formula  space group  theory  remark  result
Ta2Sr5O10  P21  DD-r2SCANH with spin-orbit coupling  -  computed VBM–CBM gap 6.14 eV
ordered Sr0.75Ca0.25S  Cmmm  DFT-r2SCAN  -  total magnetic moment per atom 0.00 μB/atom
MnNaK2O4  P21/m  r2SCAN+U, with HSE06's ε∞  -  wavenumber of the highest vibrational mode at the Brillouin zone center with TO–LO splitting 881 cm^-1
n = 2 Ruddlesden–Popper Ti2Sr3O7  -  DFT-r2SCAN  -  a-axis lattice thermal conductivity at 300 K (r2SCAN, phonon BTE) 5.68 W/m-K; lattice contribution to the thermal conductivity along b at 300 K (Boltzmann transport, r2SCAN meta-GGA) 5.68 W/m-K; κ_L along c at 300 K (r2SCAN-BTE) 2.90 W/m-K; κ-weighted median phonon MFP (r2SCAN, BTE, 300 K) 3.2 nm; directionally averaged lattice thermal conductivity κ_l at 300 K for a monoisotopic composition (Peierls–Boltzmann equation, r2SCAN) 4.76 W/m-K; Γ_4ph/Γ_total of heat-carrying phonons at 300 K (r2SCAN, BTE) 14.6 %
Mn3Sr4O10  Cmce  r2SCAN+U with the gap of HSE06, with independent particles  -  Im(ñ) of the film at 193 nm 1.00; film refractive index at 193 nm 1.97
MgSr3Si8(10-14) surface  R32  DFT-r2SCAN  -  E_surf 0.78 J/m²
InMg2CuS4(211) surface  I-42m  DFT-r2SCAN  -  E_surf 0.73 J/m²
lead bromochloride  Pnma  optB86b-vdW  -  total magnetic moment per atom 0.00 μB/atom
La3HgO  Imma  Eliashberg theory (on r2SCAN's linear response, with PBEsol's spin-orbit correction)  -  γ (r2SCAN, with SOC correction if any) 8.56 mJ/(mol K²); anisotropic Eliashberg T_c (r2SCAN, with any spin-orbit correction) 0.5 K; λ_ep 0.47; superconducting T_c within the isotropic approximation to Eliashberg theory 0.5 K; clean-limit London penetration depth (r2SCAN, with any spin-orbit correction) 88 nm; coherence length ξ of the defect-free superconductor from r2SCAN, with any correction for spin-orbit interaction 789 nm
AlCdON  Pmc21  DFT-r2SCAN  -  atomic volume 13.0 Å^3/atom
Bi2Ba5O2(100) surface  Cc  DFT-r2SCAN  may be polar  E_surf 0.38 J/m²
1T-germanium disulfide  -  phonons at Γ and the response to a field (r2SCAN+rVV10)  -  static relative permittivity supplied to AMSET 16.0; ħω_po 42 meV